Within DD-r2SCAN, Ag(Zr) in monoclinic zirconium(IV) oxide (M_tot = 1 μ_B at q = -2, M_tot = 0 μ_B at q = -3) (remark: such values missed their lab check) is found to have a luminescence band width at 0 K for capture of an electron by the defect with charge -2 of 0.48 eV.
A vanadium dopant on an Al site in aluminium arsenide (AlAs) (M_tot = 2 μ_B at q = 0, M_tot = 3 μ_B at q = -1) was studied in DD-r2SCAN (remark: such values missed their lab check), where its luminescence band width at 0 K for capture of an electron by the defect with charge 0 equals 0.15 eV and its free-to-bound emission linewidth at 0 K (hole capture in charge state -1) equals 0.16 eV.
Within HSE06, the S(C)–V(C) complex in carbon (C) [Fd-3m] (M_tot = 1 μ_B at q = -1, M_tot = 0 μ_B at q = -2) (remark: such values missed their lab check) is found to have a luminescence band width at 0 K for capture of an electron by the defect with charge -1 of 0.30 eV and a free-to-bound emission linewidth at 0 K (hole capture in charge state -2) of 0.30 eV.
The Si(N)–H(i) complex in beta-trisilicon tetranitride (on N bonded to 3 Si at 1.74 Å on average, magnetization 1 μB per cell at charge -1 and 0 μB per cell at charge -2, not the lowest-energy form at charge -1) was studied in r2SCAN (remark: one charge is never the lowest (negative U); the pair isn't bound at some charges; such values missed their lab check), where its free-to-bound emission linewidth at 0 K (hole capture in charge state -2) equals 0.53 eV.
Within r2SCAN, the P(Si)–V(Si) complex in zincblende Si0.5Ge0.5 (chemically ordered alloy, total spin moment of 2 μ_B in the -1 charge state and 1 μ_B in the -2 charge state) (remark: the same atoms are lower as another defect; the spin is unsure; such values missed their lab check) is found to have a free-to-bound emission linewidth at 0 K (hole capture in charge state -2) of 0.09 eV.
Within HISS, Bi on Si's site next to Bi on Si's site in diamond cubic Si [Fd-3m] (net spin 0 μB at charge +2 and 1 μB at charge +1) (remark: one charge is never the lowest (negative U); the pair isn't bound at some charges; such values missed their lab check) is found to have a luminescence band width at 0 K for capture of an electron by the defect with charge +2 of 0.04 eV and a free-to-bound emission linewidth at 0 K (hole capture in charge state +1) of 0.04 eV.
Ag(Ga) in gallium monophosphide (GaP) (M_tot = 1 μ_B at q = -1, M_tot = 0 μ_B at q = -2) was studied in DD-r2SCAN (remark: such values missed their lab check), where its luminescence band width at 0 K for capture of an electron by the defect with charge -1 equals 0.13 eV and its free-to-bound emission linewidth at 0 K (hole capture in charge state -2) equals 0.12 eV.
Mn(In) in bixbyite diindium trioxide (on In bonded to 6 O at 2.18 Å on average, magnetization 3 μB per cell at charge +1 and 4 μB per cell at charge 0, not the lowest-energy form at charge 0) was studied in HSE06 (remark: the host also self-traps holes; such values missed their lab check), where its free-to-bound emission linewidth at 0 K (hole capture in charge state 0) equals 0.49 eV.
Vanadium (V, which isn't a vacancy) on Al's site in α-Al2O3 [R-3c] (net spin 2 μB at charge 0 and 3 μB at charge -1) was studied in HISS (remark: such values missed their lab check), where its luminescence band width at 0 K for capture of an electron by the defect with charge 0 equals 0.79 eV and its free-to-bound emission linewidth at 0 K (hole capture in charge state -1) equals 0.79 eV.
The P(N)–F(i) complex in gallium mononitride (GaN) (total magnetization (μB): 1 for q = +2, 0 for q = +1, metastable minimum for q = +1) was studied in DD-r2SCAN (remark: it has rearranged away from the named sites; one charge is never the lowest (negative U); such values missed their lab check), where its luminescence band width at 0 K for capture of an electron by the defect with charge +2 equals 0.34 eV and its free-to-bound emission linewidth at 0 K (hole capture in charge state +1) equals 0.41 eV.
The N(O)–V(O) complex in m-hafnium(IV) oxide (at O sites with 3 Hf neighbors (average 2.08 Å) and 3 Hf neighbors (average 2.08 Å), spin moment 0 μB in the +3 charge state and 1 μB in the +2 charge state, with the +2 charge state in a metastable structure) was studied in HSE06 (remark: one charge is never the lowest (negative U); such values missed their lab check), where its luminescence band width at 0 K for capture of an electron by the defect with charge +3 equals 0.48 eV.
Within DD-r2SCAN, Mn(B) in c-boron nitride (M_tot = 4 μ_B at q = 0, M_tot = 5 μ_B at q = -1) (remark: such values missed their lab check) is found to have a luminescence band width at 0 K for capture of an electron by the defect with charge 0 of 0.63 eV and a free-to-bound emission linewidth at 0 K (hole capture in charge state -1) of 0.58 eV.